Calculated properties

With rMS-RPBEl, we obtain for ordered Ba<sub>1.5</sub>Sr<sub>0.5</sub>GeO<sub>3</sub> (P-3m1) (-2% biaxial strain parallel to (10-10)) a hole effective mass m<sub>h</sub>* harmonically averaged over directions of 1.143 m_0.